## Hf5 In3 in Cmmm, neutral Vac(Hf) center (site 2 of 3), supercell of 32 atoms, under indium-rich conditions
TM results
remark: doubtful: it includes the strain energy of another functional's geometry
formation energy: 2.00 eV

## Al1 Co2 Ni1(100) in I-4m2, 3.6 Å thin film
DFT (PBEsol) results
surface energy: 2.48 J/m2

## Al1 As4 In4 Sb1 in I-4m2, Cd(Al) center, sublattice concentration 1/5
DFT (r2SCAN) results
calculated widest gap near the Fermi level: 0.263 eV
calculated gap between filled and empty levels: 0.000 eV

## As2 Se1 Te1 Ti1 Zr1 in Imm2
DFT (LDA) results
density of states within about 0.4 eV of the Fermi level: 0.227 states/eV per atom

## As4 Ga1 In4 P1 in Cm, neutral O(i) center, supercell of 30 atoms
DFT (r2SCAN) results
largest shift of a host atom: 0.601 Å

## Al1 As1 Ga3 P3 in Pmm2, Zn(Al) center, sublattice concentration 1/4
revTPSS results
remark: doubtful: it includes the strain energy of another functional's geometry
substitution energy: 1.41 eV

## Br1 Cl4 Na5(110) in C2/m, 11.4 Å thin film
HISS results
calculated band gap: 6.16 eV

## Al3 Ni2 Ta1 in P4/mmm, neutral Vac(Ni) center, pure-element reservoirs, 24-atom supercell
r2SCAN+rVV10 results
formation energy: 1.19 eV

## TiMo7 in P2/m, neutral Mo vacancy (site 2 of 4), 32-atom cell, Mo-rich
DFT (r2SCAN) results
formation energy: 3.62 eV

## Al1 B4 Mg1(11-20) in P6/mmm, 4.5 Å thin film
TASK results
work function: 4.39 eV

## AcOBr (actinium oxybromide) in P4/nmm, (100) surface, 4.3 Å thin film
hybrid DFT (HSE06) results
electron affinity: 2.16 eV

## Ta3Mn3Co3AlGa2 in Imm2
r2SCAN+rVV10 results
remark: doubtful: the gap is so narrow that the bands may be inverted
hole mass (harmonic mean over directions): 0.486 m_e